Simulation summary

formula; system; functional; Wiberg bond index (WBI) for the Al-O bond to the departing group; central Al atomic charge (IAO) [e]; leaving-oxygen IAO charge [e]; WBI of the newly formed Al–F bond
the first intermediate in the aqueous cleavage of the Al-O bond of AlCl2(H2O)-OAl(OH)2(H2O) (a cluster model of Al2O3) by HF2⁻; "3 further explicit waters, etchant at 1 mol/L, a path on which the metal first binds the new group; at this point: with the bond whole and a new group other than water on the metal"; ωB97M-V/SMD//B3LYP-D4; 0.36; 1.23; -0.90; 0.42